First-principles data

[scalar-relativistic LDA] an isolated pair of neutral Ga and Cs atoms, lowest electronic state found, classical scattering by the repulsive part of the potential, by centre-of-mass energy (remark: not checked against measurements): diffusion cross section at 100 eV = 4.88 Å², diffusion cross section at 300 eV = 2.99 Å², diffusion cross section at 1000 eV = 1.67 Å², diffusion cross section at 3000 eV = 0.875 Å²
[HSE06 ΔSCF on r²SCAN+rVV10 geometries] bare a-InGaZnO4, C atom (bonded to 3 H and C) of intact adsorbed acetic acid, coverage 0.86 per nm² (remark: not checked against measurements; one small patch, and a learned potential made the glass; at best metastable, as a reacted form is lower): C 1s core-level shift (CLS) from the line of C with bonds to 3 H and to C in gas-phase AcOH = -0.38 eV
[scalar-relativistic PBE0] an isolated pair of neutral Ni and Ta atoms, lowest electronic state found, classical scattering by the repulsive part of the potential, by centre-of-mass energy (remark: not checked against measurements): diffusion cross section at 100 eV = 3.95 Å², diffusion cross section at 300 eV = 2.62 Å², diffusion cross section at 1000 eV = 1.55 Å², diffusion cross section at 3000 eV = 0.873 Å²
[a collision-limit estimate on r²SCAN-D4//PBE0-D3(BJ)] gas-phase reaction TiHCl3 → TiCl3 + H (remark: not checked against measurements): log10 of an upper bound on the high-pressure rate constant in s⁻¹ at 200 °C = -8.4, log10 of an upper bound on the high-pressure rate constant in s⁻¹ at 300 °C = -4.1, log10 of an upper bound on the high-pressure rate constant in s⁻¹ at 400 °C = -1.1